First-principles data

- ZnCN$_{2}$ (R$\bar{3}$m, No. 166): HSE06 calculated direct gap E$_{g}$,dir 4.700 eV